Simulation summary

Formula; Case; Theory; Remark; F 1s BE (vs. E_vac of the adsorbate-free surface, one-point calibration to experiment) [eV]
amorphous HfO2 with a surface fluorine density of 6.7 nm⁻²; "surface F atom (bonded to Hf; accepting an H bond from F; 1.5 Å below the adsorbate-free surface's top heavy atom) beside intact adsorbed HF, adsorption density 0.84 nm⁻²"; HSE06 ΔSCF on r²SCAN+rVV10 geometries; "its lab check passed, but had no case like this; one small patch, and a learned potential made the glass; the surface is metastable, as it has a lower form; at best metastable, as a reacted form is lower; a bond of the surface opens"; 691.80